Computed values

Q: What does r2SCAN give for orthorhombic B2CsO6Ta [No. 38]?
A: The optical permittivity ε_opt is 3.25, the minimum optical vibrational frequency is -33 cm⁻¹, the maximum phonon frequency ω_max at Γ (with NAC) is 1502 cm⁻¹, the highest principal index of refraction is 1.83 and the largest principal Born effective charge of Ta is 9.38 e.

Task: estimate the HSE06 result for ammonium chloride phase III.
Answer: calculated band gap E_g 6.59 eV